DFT results

## wurtzite GaN (P6₃mc, no. 186), Asᵢ, q = +3, w/o free-carrier scattering, directional avg.
HSE06 (partly with r²SCAN force constants) + T-matrix and Boltzmann transport results
remark: the same calculation in r2SCAN missed its lab check on dopants that give free carriers; the defect's scattering is probably a little low
κ_lat(300 K) at a defect concentration of 1×10¹⁷ cm⁻³: 238 W m⁻¹ K⁻¹
κ_lat(300 K) at a defect concentration of 1×10¹⁸ cm⁻³: 229 W m⁻¹ K⁻¹
phonon thermal conductivity at room temperature and a defect density of 1 × 10¹⁹ cm⁻³: 178 W m⁻¹ K⁻¹
κ_latt(300 K) at a defect concentration of 1×10²⁰ cm⁻³: 84.9 W m⁻¹ K⁻¹

## a-In–Ga–Zn–O with cation ratio In:Ga:Zn = 10:1:1, O atom (bonded to 2 In and 1 Ga; 3.17 Å from the defect) at interstitial H (charge -1; as a hydroxyl; nearest metals In at 2.5 Å, In at 2.7 Å, In at 2.8 Å, Ga at 2.8 Å and Ga at 2.9 Å)
DFT-r2SCAN results
remark: such values missed their lab check; a learned potential made the glass; it may ionize in a larger cell; metals trap two of the electrons, and in HSE06 such forms are almost never as stable as charge +1
¹⁷O quadrupolar coupling constant C_Q: -4.24 MHz
EFG asymmetry parameter η: 0.49

## H₂S/zb-ZnS(110) (one molecule per top-layer Zn, 1/3 dissociated into SH and H), band of the skeletal bend at Mo bonded to Cl, two O and S (one mode per cell) at the reacting site after the step S-H* + MoO2Cl2 → S-MoO2Cl* + HCl, 1.2 nm² surface cell
r²SCAN+rVV10 results
remark: the product may have lower forms
ω_harm: 329 cm-1
harmonic freq. (deuterated, H → D): 328 cm-1

## HF-modified a-InGaZnO₄ (6.0 HF per nm² added to the bare surface), recoil ejection of F from the surface, single MD trajectory, 6.129 eV outward normal recoil of F (1 F-Zn, 1 F-In surface bonds, depth 0.38 Å below the top atom), cell area 1.16 nm², 0 K
r²SCAN molecular dynamics results
remark: the fragment may still share charge with the slab where its flight was stopped; a learned potential made the glass
force pulling the F atom back toward the surface at 65.42 fs: 0.29 eV/Å

## interstitial N in the subsurface region of the Mo/Si-terminated tetragonal MoSi₂(110) surface, least tightly bound of 5 adsorbed N per cell (9.3 per nm²), incorporated at its most favorable site 2.15 to 4.3 Å into the slab, with the others kept on the surface
rev-vdW-DF2 results
remark: the layer reconstructs the surface, and other reconstructions may be lower
perpendicular height of nitrogen measured from the outermost atoms of the clean surface: -2.66 Å
shortest N–Si distance: 1.79 Å
shortest N–Mo distance: 2.02 Å
distance from N to its nearest N neighbor in the adlayer: 4.38 Å
net charge on nitrogen (Bader partitioning): -1.91 e

## V_O–Cl complex near the a-HfO₂/a-SiO₂ interface, 5.5 Å into the a-HfO₂ from interface 1
HISS results
remark: one site in one model; a lower structure may be missing; not checked against measurements
energy released on binding a free Cl atom, with the defect in charge state +2 both before and after: 0.79 eV
binding energy Eb referenced to an isolated Cl atom, positive for a bound state, for the Fermi level at the middle of the amorphous HfO₂ band gap: 3.07 eV

## a-Hf₂Si₂O₅N₂, reaction Hf-N + HCl → Hf-Cl + H-N of one molecule with one Hf-N bond, one 2.12 Å Hf-N bond singled out for a low TS, attacked Hf center bearing 3 O and 2 N, outgoing N attached to 1 Si and 2 Hf with its other bonds 99° and 135° from the one that breaks
r²SCAN+rVV10 results
remark: this method missed its lab check on reaction energies; a learned potential made the glass; the search is unsure in glasses with a metal; the attacked bond doesn't fully break
ΔE_rxn (vs. free molecule + empty glass, negative = favourable): -0.07 eV

## gas-phase protolysis Rh(cod)Cp + HBr → Rh(cod)Br + CpH, cod: 1,5-cyclooctadiene
transition-state theory with Eckart tunneling on PW6B95-D3(BJ)//ωB97X-D3(BJ) results
remark: the same calculation in ωB97M-V missed its lab check on rates
log10 k_HPL at 100 °C (k in cm³/molecule/s): -21.7
log10 k_HPL at 200 °C (k in cm³/molecule/s): -20.0
log10 k_HPL at 300 °C (k in cm³/molecule/s): -18.9
log10 k_HPL at 400 °C (k in cm³/molecule/s): -18.2

## gas-phase formation of WBr₂F₃ and HBr from WBr₃F₂ and HF by protonolysis
PW6B95-D3(BJ)//ωB97X-D3(BJ) results
remark: the same calculation in ωB97M-V missed its lab check on activation energies; the saddle lies below the separated products; strong spin-orbit coupling is left out
activation enthalpy ΔH‡ at 298 K for the doublet pathway from isolated reactants: -13.6 kJ/mol

## clean β-Ga₂O₃(010) surface, C atom (bonded to 3 H and C; C-C 1.52 Å) of intact adsorbed acetylacetone (enol), surface concentration Γ = 0.73 nm⁻²
r²SCAN ΔSCF on r²SCAN+rVV10 geometries results
remark: its lab check passed, but had no case like this; the surface is metastable, as it has a lower form; at best metastable, as a reacted form is lower; a bond of the surface opens
C 1s core-level binding energy (CLBE, from the surface's pre-adsorption vacuum level, aligned to one measured peak): 289.96 eV

## first transition state in the aqueous cleavage of the Si-O bond of Si-OH at a corner of the cage Si4O6, whose other corners bear H (a cluster model of SiO2) by water (helped by H3PO4), 3 further explicit waters, etchant at 1 mol/L, associative path; at this point: Si-O forms
B3LYP-D4/C-PCM results
interatomic distance r(Si-O) for the bond to the departing group: 1.605 Å
imaginary frequency magnitude: 99 cm-1
interatomic distance r(Si-O) for the developing bond: 2.397 Å
entering group–reaction centre–leaving group angle: 82 degrees

## amorphous In-Zn oxide (In:Zn = 1:1), O atom (bonded to 3 In; 1.71 Å from the defect) at interstitial H (charge +1; as a hydroxyl; nearest metals Zn at 2.5 Å, Zn at 2.5 Å, In at 2.7 Å, In at 3.0 Å and In at 3.0 Å)
HSE06 on r²SCAN geometries results
remark: such values missed their lab check; a learned potential made the glass
¹⁷O quadrupolar coupling constant C_Q: 3.94 MHz

## the aqueous cleavage of the Si-Ge bond of Si(GeH3)3-GeH3 (a cluster model of SiGe) by NH2O⁻, 3 further explicit waters, etchant at 1 mol/L, associative path
ωB97M-V/SMD//B3LYP-D4 results
remark: this method missed its lab check; the change with temperature is unreliable; ωB97M-V's barriers for Ge and SiGe are far above those from measured etch rates
ΔG‡ at 80 °C (maximum rise in G from the reactants or any prior minimum): 80.2 kJ/mol
base-10 logarithm of the per-bond Eyring rate in s⁻¹ at 80 °C and an etchant concentration of 1 mol L⁻¹: 1.0

## AlIr (Pm-3m, no. 221), chlorine atoms randomly occupying iridium lattice sites, 12% of Ir sites, equivalent to 6.1 per 100 total lattice sites
DFT-PBEsol results
remark: many defects may have changed form on relaxing; not fully relaxed
density of states at the Fermi level: 0.20 states/(eV atom)

## atomic Cl adsorbed on Ru/Si-terminated CsCl-type RuSi(110) precovered with 6.2 CO per nm², supercell area of 0.97 nm²
r²SCAN+rVV10//rev-vdW-DF2 results
remark: the same calculation in rev-vdW-DF2 missed its lab check on clean surfaces; the surface itself rearranges
adsorption energy E_ads (negative = bound): -3.03 eV
change in adsorbate binding energy from the clean surface (positive = weakened, negative = strengthened): 0.03 eV

## TaB₂ (P6/mmm, no. 191), vacancy-mediated W diffusion, on the Ta sublattice, in a pair with one Ta vacancy
RPBE on r²SCAN geometries results
remark: the same calculation in r2SCAN missed its lab check
diffusion activation energy at constant vacancy concentration: 5.33 eV

## fluorinated m-HfO₂(-111) at a coverage of 18.3 F atoms nm⁻², Cl atom (bonded to Ti; one of 3 alike) of intact adsorbed TiCl4, surface concentration Γ = 0.76 nm⁻²
HSE06 ΔSCF on r²SCAN+rVV10 geometries results
remark: not checked against measurements; the surface is metastable, as it has a lower form; partly dissociated, with a bond stretched by over 18%; a bond of the surface opens
chemical shift ΔEb of the chlorine 2p3/2 binding energy relative to chlorine bonded to titanium in TiCl₄ vapour: -1.05 eV

## CeO2 (Fm-3m), fluorite-type structure, in tension along [100], other stresses relaxed
DFT-r2SCAN results
remark: run without spin, though a magnetic state lies lower at the highest stress
transverse strain ε⊥ orthogonal to [010] and the load under an applied tensile strain of 1%: -0.2 %
transverse strain ε⊥ orthogonal to [010] and the load under an applied tensile strain of 2.5%: -0.6 %
transverse strain ε⊥ orthogonal to [010] and the load under an applied tensile strain of 5%: -1.1 %

## lone Zn adatom at a square-microfaceted A step on Ag(111)
DFT-PBEsol results
remark: the same calculation in r2SCAN+rVV10 missed its lab check on barriers
hopping activation energy on the upper side of the step, on the terrace: 0.075 eV
migration barrier along the step bottom, by hopping: 0.332 eV
descent saddle-point energy for the hop mechanism, relative to the upper-edge adsorption site: 0.210 eV
ΔEES for the hopping mechanism, ETS(descent) − ETS(terrace): 0.132 eV
exchange barrier for interlayer transport down the step, measured from the upper-edge site: 0.261 eV
Ehrlich–Schwoebel barrier for exchange (step-descent saddle energy minus terrace saddle energy): 0.184 eV

## NiCp2 adsorbed on Ni/Si-terminated NiSi(111) precovered with 7.8 Ni per nm², 1.54 nm² cell
rev-vdW-DF2 results
remark: this method missed its lab check on clean surfaces; an adsorbate's ring lies on the surface, and has nearly left its metal; it binds differently on the clean surface
change in adsorbate binding energy from the clean surface (positive = weakened, negative = strengthened): -1.43 eV

## a-In–Ga–Zn–O with cation ratio In:Ga:Zn = 1:2:1, Ga atom (bonded to 4 O; 3.27 Å from the defect) at interstitial H (charge +1; as a hydroxyl; nearest metals Ga at 2.3 Å, Ga at 2.6 Å, In at 2.7 Å, Ga at 2.8 Å and In at 3.0 Å)
DFT-r2SCAN results
remark: not checked against measurements; a learned potential made the glass; without the cell's charged background, about 0.2 eV higher per unit of positive charge; with the core hole its sign may differ
initial-state ΔBE(Ga 1s) vs. the Ga mean in the defect-free film: 0.02 eV
initial-state ΔBE(Ga 1s) vs. the same atom without the defect: 0.07 eV

## cyclo[CCHCHCHCHCH](a) → cyclo[CCCHCHCHCH](a) + H(a) step on a Mo₅Si₃(110) slab with Si termination
optB88-vdW//rev-vdW-DF2 results
remark: not checked against measurements
reaction energy for separately adsorbed reactants and products: -0.50 eV

## Zn substituting for Si at the coincidence interface of Si-terminated CoSi2(111) with Ta-terminated WC-type TaN(0001), one solute atom per 0.86 nm², matched at 7:12 surface cells, rotated by 10.9°, TaN strained by -2.2% and -2.2%
DFT-r2SCAN results
remark: not checked against measurements; an idealized interface, with no sites tried inside the TaN
segregation energy at the most stable site, relative to a substitutional site in bulk CoSi₂ (negative = favorable segregation): -0.58 eV

## α-Ga2O3 (R-3c) with Ta on 6.25% of the Ga sites (2.6×10²¹ cm⁻³), periodic array of neutral dopants, at the undoped r2SCAN lattice, no spin-orbit coupling
TASK on r²SCAN geometries results
remark: not checked against measurements; dopant states pin the Fermi level, so the carrier count is an estimate
fraction of the conduction band edge state on tantalum: 1.1 %
difference in conduction band edge energy between spin channels (minority minus majority): 0.090 eV